Computed values

Pt2Mo-type VNi2 in Immm, (001)-oriented surface, film thickness 7.5 Å by DFT-PBE → surface energy 2.9 J/m2
InGaAsSb in R3m, (11-20) surface, 6.6 Å film by DFT-PBE → ionization energy 4.8 eV
2H-Ag, (10-10)-oriented surface, film thickness 14.9 Å by DFT (r2SCAN) (remark: doubtful: it includes the strain energy of another functional's geometry) → surface energy 0.9 J/m2; vs expt.: Ag (Fm-3m): mean surface energy = 1.14 J/m² (crystal-vapour)
AlGaAs2 in Cm, (010) surface, 6.0 Å film by DFT (LDA) → electron affinity 4.7 eV
Ti3CoPd2Ge3 in Amm2 by PET-OMat-S (machine-learned potential) (remark: without LO-TO splitting) → top optical phonon 277 cm-1
ordered Ga0.2Al0.8P in R3m, (11-20)-oriented surface, film thickness 3.9 Å by DFT-PBEsol → surface energy 0.8 J/m2
ordered Ta0.5Nb0.5 in P21/m, (100)-oriented surface, film thickness 11.2 Å by PET-OMAD-S (machine-learned potential) → surface energy 2.6 J/m2
CaYScTe2Se2 in P2/m by DFT-PBEsol → density 4.885 g/cm³, mean distance to the nearest neighbour 2.787 Å, lattice constant a 6.882 Å, lattice constant b 4.158 Å, lattice constant c 7.147 Å, β of the conventional cell 102.6 °
SrPd2BiP in I4mm, (110)-oriented surface, film thickness 6.6 Å by MACE-MPA-0 (machine-learned potential) → surface energy 0.6 J/m2
Zr2Sn2S7Se in Cm, Se_i^{0} defect, 24-site supercell, all Δμ = 0 relative to the elemental phases by DFT (r2SCAN) → defect formation energy 0.8 eV
WVSe2S2, sheet by DFT (r2SCAN) (remark: doubtful) → density of states within about 0.4 eV of the Fermi level 0.452 states/eV per atom
GaAl5N4As2 in P3m1, C_N defect (site 1 of 4), sublattice concentration 1/16 by DFT-PBE (remark: doubtful) → substitution energy 1.5 eV
InAs, (110) slab, approx. thickness 9 Å, Sb instead of the outermost As by PBE+D3(BJ) → calculated smallest direct gap 0.645 eV
InSn in I-4m2 by DFT-PBE → density of states within about 0.4 eV of the Fermi level 0.595 states/eV per atom, highest zone-centre vibration of the computed cell 123.4 cm⁻¹
SnScSbTe4, neutral Te vacancy (next to 3 Sb) in a sheet, 28-atom cell, from the pure elements by SevenNet-l3i5+D3(BJ) (machine-learned potential) → defect formation energy 1.1 eV
Sn3SeTe2 in P-3m1 by PET-OMAD-S (machine-learned potential) → volume 29 Å³/atom
SnPbSi4C2Ge4 in Cm by DFT (r2SCAN) → density of states within about 0.4 eV of the Fermi level 0.146 states/eV per atom
Al2NP in P3m1, (11-20) surface, 5.2 Å film by hybrid DFT (HSE06) → calculated smallest direct gap 2.480 eV
TaB in Fm-3m by PET-OMat-S (machine-learned potential) → energy of formation -0.7 eV/atom
Ge3SnSi2N8 in Pm by PBEsol+D3 → calculated band gap 2.2 eV
Sc6GaTe2 in P-62m by SCAN (remark: doubtful: it includes the strain energy of another functional's geometry) → energy of formation -0.8 eV/atom
BaZrO3 in Cmmm, biaxially strained by +1.2% in the (110) plane by DFT-PBE → lattice constant a 5.936 Å, lattice constant b 6.056 Å, lattice constant c 4.282 Å
BaSr in Cmmm by DFT-PBE → density of states within about 0.2 eV of the Fermi level 1.109 states/eV per atom, mean Fermi velocity 3.306 10⁵ m/s
BaMg2Zn2Si3 in P-4m2, Hf_Ba defect, sublattice concentration 1/4 by revPBE → density of states within about 0.4 eV of the Fermi level 0.260 states/eV per atom
NbSiAs in P4/nmm, Bi_As defect, sublattice concentration 1/8 by DFT-PBE → density of states within about 0.4 eV of the Fermi level 0.257 states/eV per atom
α-cristobalite SiO2 in P41212, (001) surface, 8.8 Å film by DFT-PBE → ionization energy 8.1 eV; vs expt.: SiO2 (amorphous): ionisation energy = 9.4 eV
ThAg2 in P6/mmm, (11-20)-oriented surface, film thickness 4.8 Å by DFT (r2SCAN) → work function 3.8 eV
MoSTe in P63mc, sheet, 2 layers by DFT (LDA) (remark: doubtful) → work function 3.6 eV
InGaS3 in R32 by DFT-PBE (remark: without LO-TO splitting) → top optical phonon 336 cm-1
ordered Ge1.5Si1.5N4 in Cc, In_Ge defect (site 2 of 3), sublattice concentration 1/6 by mBJ → largest spin moment on one atom 0.284 μB
lacunar spinel GaNb4Se8, (001)-oriented surface, film thickness 15.5 Å by DFT-PBEsol → density of states within about 0.2 eV of the Fermi level 0.443 states/eV per atom
RuPdSi4 in R-3m, (11-20)-oriented surface, film thickness 6.1 Å by DFT-PBEsol → density of states within about 0.2 eV of the Fermi level 0.443 states/eV per atom